First-principles data

Q: What does DFT-r2SCAN give for Ba2MoO4 (space group I4/mmm)?
A: The largest atomic moment is 0.91 μB, the magnetisation is 0.00 T, the size of the spin polarisation at Fermi level is 0.00 % and the lead of parallel spins over the best other order is -59 meV per magnetic atom.

Task: estimate the r2SCAN+U result for Fe₉O₁₀ (space group P1̄).
Answer: largest atomic moment 3.63 μB, magnetisation 0.00 T and lead of parallel spins over the best other order -92 meV per magnetic atom
As measured, Fe0.9O (alloy, Fm-3m) has a saturation magnetisation of 0.251 T (298 K, anomalous ferromagnetic-like off-stoichiometric sputtered film, antiferromagnetic in bulk, SQUID magnetometry).

Q: What does DFT-HSE06 give for Ca₅V₃O₁₃ (space group P6₃/m)?
A: The largest atomic moment is 0.89 μB, the magnetisation is 0.00 T and the lead of parallel spins over the best other order is -13 meV per magnetic atom.

Task: estimate the DFT-r2SCAN result for Cr₃Ru₂HgGe (space group P4/nmm) (remark: the magnetic order is undecided).
Answer: largest atomic moment 2.28 μB, magnetisation 0.13 T and size of the spin polarisation at Fermi level 42 %

Q: What does DFT-r2SCAN give for Fe₄GaAs (space group P6̄2m)?
A: The largest atomic moment is 2.68 μB, the magnetisation is 1.23 T, the size of the spin polarisation at Fermi level is 27 % and the lead of parallel spins over the best other order is 25.4 meV per magnetic atom.

Task: estimate the r2SCAN+rVV10 result for BaPdSi (space group P6̄m2).
Answer: largest atomic moment 0.08 μB, magnetisation 0.06 T and size of the spin polarisation at Fermi level 7 %

Task: estimate the r2SCAN+U result for Li₉NiCo₅Si₅O₂₀ (space group Pc).
Answer: largest atomic moment 2.52 μB, magnetisation 0.00 T and lead of parallel spins over the best other order -4 meV per magnetic atom

Q: What does DFT-r2SCAN give for CoMnO₂ (space group R3̄m)?
A: The largest atomic moment is 4.12 μB and the magnetisation is 0.00 T.

Q: What does r2SCAN+U give for TiW(PO₄)₃ (space group R3c)?
A: The largest atomic moment is 0.46 μB, the magnetisation is 0.00 T and the lead of parallel spins over the best other order is -1 meV per magnetic atom.

Q: What does DFT-r2SCAN give for Gd₈Cr₇O₂₄ (space group P1̄) (remark: the magnetic order is undecided)?
A: The largest atomic moment is 6.85 μB, the magnetisation is 0.74 T and the lead of parallel spins over the best other order is -16 meV per magnetic atom.

Q: What does r2SCAN+U give for lithium nickel vanadate (space group P4₁22) (remark: the magnetic order is undecided)?
A: The largest atomic moment is 1.67 μB, the magnetisation is 0.34 T and the lead of parallel spins over the best other order is 0.0 meV per magnetic atom.

Q: What does DFT-HSE06 give for Ti₇Ge₁₆WO₄₈ (space group P1) (remark: the magnetic order is undecided)?
A: The largest atomic moment is 0.81 μB and the magnetisation is 0.02 T.

Q: What does DFT-r2SCAN give for CuV2O5 (space group P1)?
A: The largest atomic moment is 0.53 μB, the magnetisation is 0.00 T and the lead of parallel spins over the best other order is -1 meV per magnetic atom.

Q: What does DFT-r2SCAN give for Er₆Cu₆BeSi₅ (space group P31m) (remark: 4f moments left out; the magnetic order is undecided)?
A: The largest atomic moment is 0.06 μB, the magnetisation is 0.03 T and the size of the spin polarisation at Fermi level is 0.00 %.

Q: What does r2SCAN+rVV10 give for V3O7 (space group Cc)?
A: The largest atomic moment is 0.72 μB, the magnetisation is 0.12 T and the lead of parallel spins over the best other order is 1 meV per magnetic atom.

Q: What does DFT-r2SCAN give for Ba₄IrO₆ (space group R3̄c)?
A: The largest atomic moment is 0.46 μB, the magnetisation is 0.00 T and the lead of parallel spins over the best other order is -3 meV per magnetic atom.